Calculated properties

Crystal	Symmetry	System	Theory	Remark	Result
BaSrCuAs2	#36	shear strain of +3% between the [001] and [010] directions	BEEF-vdW	doubtful: it relaxed to a cell whose proportions differ from the given one's by over 8%	density of states within about 0.2 eV of the Fermi level 0.666 states/eV per atom; energy relative to the unstrained cell 1.371 meV/atom; shear stress 0.483 GPa
Cd2MnI5Cl	#8	uniaxial [100] strain of +1.5%	r²SCAN+rVV10	-	largest spin moment on one atom 4.530 μB; energy relative to the unstrained cell 0.928 meV/atom; uniaxial stress, positive in tension 0.578 GPa
ordered AlP0.2As0.2Sb0.6	#44	-	r²SCAN	-	mean electron effective mass 0.41 electron masses
Zr2TiNb6	#69	-	rev-vdW-DF2	-	density of states within about 0.4 eV of the Fermi level 1.435 states/eV per atom
RuRh4Ti5	#123	-	SevenNet-0 (machine-learned potential)	doubtful: it relaxed to a cell whose proportions differ from the given one's by over 8%	shear modulus (Hill average) 19.82 GPa; Young's modulus (Hill average) 57.39 GPa; elastic constant C11 200.6 GPa; elastic constant C12 173.8 GPa; elastic constant C13 178.5 GPa; elastic constant C33 183.2 GPa
Mg4LaCd	#123	-	PET-OMAD-S (machine-learned potential)	-	lowest optical phonon at the zone centre (negative if imaginary) 64.83 cm⁻¹
HfNi2Si3	#115	-	GGA-PBEsol	-	lowest optical phonon at the zone centre (negative if imaginary) 116.7 cm⁻¹
In4TeN3	#221	-	WC	-	density of states within about 0.4 eV of the Fermi level 0.144 states/eV per atom
In6GaP4As3	#160	-	HSE	-	computed smallest direct gap 0.802 eV
K2BiO3F	#107	fixed K2NbO3F cell	HSE	-	computed smallest direct gap 2.119 eV
tetragonal zircon BiVO4	-	(001) biaxial strain, ε = -1.6%	HISS	-	computed band gap 4.04 eV
Sc3Ru2Ni	#65	-	GGA-PBEsol	-	resistivity at 300 K 6.5 μΩ cm